Computed values

[DFT (PBE)] (100)-oriented BaCoNiAs2 surface (#119), t_film = 6.1 Å: magnetization M = 0.0 μB/atom
[r2SCAN meta-GGA] GaAl2P3 (P3m1), (11-20) surface, 5.8 Å film: ionisation energy = 5.8 eV
[DFT (PBE)] (100)-oriented W2MoSi6 surface (#12), t_film = 3.9 Å: E_vac − EF = 4.5 eV
[DFT (PBEsol)] In2Al2As3Sb (R3m), Si substituting for Sb, 1 in 4: substitutional energy = 0.4 eV
[DFT (PBEsol)] stishovite (silicon dioxide) (#136), (100) facet, t_film = 6.4 Å (remark: doubtful: it includes the strain energy of another functional's geometry): surface energy = 1.3 J m⁻² [experimental value: SiO2 (phase not stated): mean surface energy 0.307 J/m² (silica)]
[PET-OMat-S (machine-learned potential)] (100)-oriented ordered PtGe0.5Si0.5 surface (#31), t_film = 5.4 Å: surface energy = 1.2 J m⁻²
[HSE06 hybrid DFT] (11-20)-oriented InAlPSb surface (#156), t_film = 8.5 Å: EA = 3.5 eV
[GFN1-xTB (tight binding)] SnSi11 (#25): atomic volume = 23 Å³/atom